Calculated properties

When C49-TiSi$_{2}$(021)/Si(110) interface with C substituted for Si (1.19×10¹⁴ per cm²) is calculated with DFT-r2SCAN (remark: the contact is strongly strained; an idealized interface; this method failed its lab check), the energy difference ΔE for Si-site substitution in bulk-like Si, measured from the main interface site is 0.88 eV, the E(Si site, 5th atomic layer of Si) − E(main interface site) is 0.79 eV, the energy for Si-site substitution in the third atomic layer of Si with respect to the main interfacial site is 0.56 eV, the energy at the substitutional site in the second Si atomic layer relative to the main interface site is 0.00 eV, the energy difference ΔE for Si-site substitution in the first Si atomic layer, measured from the main interface site is 0.11 eV and the ΔE (interface interstitial minus main interface site) is 0.01 eV.
We ran dielectric-dependent PBE0 on amorphous Al$_{0.8}$Y$_{0.2}$O$_{1.5}$ in contact with Ge (remark: a learned potential made the glass; this method failed its lab check) and found that its calculated gate dielectric bandgap is 6.892 eV.
We ran r2SCAN+rVV10 with HSE06 band edges on a Ta$_{3}$S$_{2}$(010)/Mg$_{2}$NF(101) stack (remark: this method failed a lab check: a barrier's change between two metals on one substrate) and found that its n-SBH is 2.98 eV and its p-SBH is 0.69 eV.
We ran r2SCAN+rVV10 on Pt(111) deposited on Hf-terminated SrHfO$_{3}$(010) (orthorhombic perovskite type) and found that its interfacial distance is 2.18 Å.
When Mo(110) deposited on CaZrO$_{3}$(001) (orthorhombic perovskite type) is calculated with r2SCAN+rVV10 (remark: this method failed a lab check: a work of adhesion's change between two substrates), the ideal work of separation (W$_{sep}$) is 1.94 J/m², the interfacial work of adhesion (bounded above by 2γ of the metal) is 1.94 J/m² and the equilibrium contact angle is 115 °.
We ran r2SCAN with HSE06 band edges on the Sb$_{3}$Sr–amorphous HfSiO$_{4}$ interface (remark: a learned potential made the glass; doubtful) and found that its p-SBH is 4.938 eV.
When the junction between SrHf$_{x}$Sn$_{1-x}$O$_{3}$ (x = 0.5) and LaLuO$_{3}$ (substrate: LaLuO$_{3}$(001)) is calculated with a dielectric-dependent hybrid + SOC, the VBM of SrHf$_{0.5}$Sn$_{0.5}$O$_{3}$ relative to LaLuO$_{3}$ is -0.833 eV, the calculated energy gap of SrHf$_{0.5}$Sn$_{0.5}$O$_{3}$ is 6.242 eV and the calculated energy gap of LaLuO$_{3}$ is 6.562 eV.
When the junction between CdS$_{1-x}$Se$_{x}$ (x = 0.875) and Cd$_{0.0625}$Mg$_{0.9375}$Se$_{0.75}$Te$_{0.25}$ (substrate: CdS$_{0.125}$Se$_{0.875}$(001)) is calculated with HSE06 + SOC, the CBM of Cd$_{0.0625}$Mg$_{0.9375}$Se$_{0.75}$Te$_{0.25}$ relative to CdS$_{0.125}$Se$_{0.875}$ is 1.203 eV, the VBM of CdS$_{0.125}$Se$_{0.875}$ relative to Cd$_{0.0625}$Mg$_{0.9375}$Se$_{0.75}$Te$_{0.25}$ is 0.155 eV, the calculated energy gap of CdS$_{0.125}$Se$_{0.875}$ is 1.446 eV and the calculated energy gap of Cd$_{0.0625}$Mg$_{0.9375}$Se$_{0.75}$Te$_{0.25}$ is 2.804 eV.
We ran r2SCAN+rVV10 on Pm-3m VIr3(110) on I-42d CuInS2(110) and found that its minimum distance across the interface d$_{min}$ is 2.26 Å and its interface dipole potential step ΔV is -0.11 eV.
When Pnma LaBO3(101) on I23 Bi12SiO20(100) is calculated with r2SCAN+rVV10 with HSE06 band edges, the VBM of LaBO$_{3}$ relative to Bi$_{12}$SiO$_{20}$ is -0.72 eV.
When an a-SiO$_{2}$/largely crystalline HfO$_{2}$ stack with a dipole layer of 50% Ba/50% W oxide is calculated with DFT-r2SCAN (remark: a learned potential made the glass), the threshold-voltage change (ΔV$_{TH}$) is -0.804 V, the thickness increment Δt is 3.689 Å and the energy per cation relative to the crystalline oxide is -1.154 eV.
When the Ni$_{3}$Si(111)/SrHBr(001) interface is calculated with r2SCAN+rVV10, the minimum distance across the interface d$_{min}$ is 2.45 Å and the interface dipole potential step ΔV is 1.32 eV.
We ran HSE06 + SOC on Zn0.875Mg0.125Se/MgS on GaAs(001) and found that its CBM of MgS relative to Zn$_{0.875}$Mg$_{0.125}$Se is 0.553 eV, its VBM of Zn$_{0.875}$Mg$_{0.125}$Se relative to MgS is 1.563 eV, its calculated energy gap of Zn$_{0.875}$Mg$_{0.125}$Se is 2.418 eV and its calculated energy gap of MgS is 4.534 eV.
When interstitial F at the Er$_{3}$Si$_{5}$(0001)/Si(111) interface (1.3×10¹⁴ per cm²) is calculated with DFT-r2SCAN (remark: an idealized interface; this method failed its lab check), the ΔE (main interface site → interstitial site in Si interior) is 3.59 eV, the ΔE (interface interstitial minus main interface site) is 0.00 eV and the energy of an interstitial in bulk Er$_{3}$Si$_{5}$ relative to the main interface site is 1.04 eV.
We ran r2SCAN+rVV10 on the AlP(110)/SrIn$_{2}$O$_{4}$(001) interface and found that its separation work is 1.13 J/m², its minimum distance across the interface d$_{min}$ is 1.70 Å and its interface dipole potential step ΔV is 1.32 eV.
We ran r2SCAN+rVV10 on Y(0001) on KCl(001) (rock salt structure) (remark: this method failed a lab check: a work of adhesion's change between two substrates) and found that its ideal work of separation (W$_{sep}$) is 0.48 J/m², its interfacial work of adhesion (bounded above by 2γ of the metal) is 0.48 J/m² and its equilibrium contact angle is 127 °.
We ran r2SCAN+rVV10 on the Pt$_{2}$Si$_{3}$(0001)/MoSe$_{2}$(0001) interface (remark: this method failed a lab check: work of separation) and found that its separation work is 0.69 J/m².
When Al(111) deposited on BeO(11$\bar{2}$0) (wurtzite type) is calculated with r2SCAN+rVV10, the interfacial distance is 2.36 Å.
We ran HSE06 + SOC on the junction between Hg$_{0.25}$Mg$_{0.75}$S$_{0.75}$Te$_{0.25}$ and Zn$_{0.75}$Mg$_{0.25}$Se$_{0.9375}$Te$_{0.0625}$ (substrate: Zn$_{0.75}$Cd$_{0.25}$Se(001)) and found that its CBM of Zn$_{0.75}$Mg$_{0.25}$Se$_{0.9375}$Te$_{0.0625}$ relative to Hg$_{0.25}$Mg$_{0.75}$S$_{0.75}$Te$_{0.25}$ is 0.468 eV, its VBM of Hg$_{0.25}$Mg$_{0.75}$S$_{0.75}$Te$_{0.25}$ relative to Zn$_{0.75}$Mg$_{0.25}$Se$_{0.9375}$Te$_{0.0625}$ is -0.023 eV, its calculated energy gap of Hg$_{0.25}$Mg$_{0.75}$S$_{0.75}$Te$_{0.25}$ is 1.908 eV and its calculated energy gap of Zn$_{0.75}$Mg$_{0.25}$Se$_{0.9375}$Te$_{0.0625}$ is 2.353 eV.
When the AlN(0001)/TiNi$_{2}$Ga interface is calculated with DFT-r2SCAN, the interfacial energy per unit area (γ$_{int}$) is 2.11 J/m².
When Ir(001) on MgTiO3(0001) (ilmenite structure) is calculated with r2SCAN+rVV10 with HSE06 band edges, the n-SBH is 2.84 eV.
We ran a dielectric-dependent hybrid + SOC on the junction between PbZr$_{x}$Ti$_{1-x}$O$_{3}$ (x = 0.75) and KTa$_{x}$Sb$_{1-x}$O$_{3}$ (x = 0.25) (substrate: PbZr$_{0.75}$Ti$_{0.25}$O$_{3}$(001)) (remark: this method failed a lab check: barrier for electrons) and found that its CBM of KTa$_{0.25}$Sb$_{0.75}$O$_{3}$ relative to PbZr$_{0.75}$Ti$_{0.25}$O$_{3}$ is -2.222 eV.
When P21/c ZrO2(11-1) on Pn-3m SiC2N4(100) is calculated with r2SCAN+rVV10 with HSE06 band edges, the VBM of ZrO$_{2}$ relative to SiC$_{2}$N$_{4}$ is 0.02 eV and the CBM of ZrO$_{2}$ relative to SiC$_{2}$N$_{4}$ is -0.34 eV.
When the AlN(0001)/V$_{3}$Si interface is calculated with DFT-r2SCAN, the interfacial energy per unit area (γ$_{int}$) is 1.52 J/m².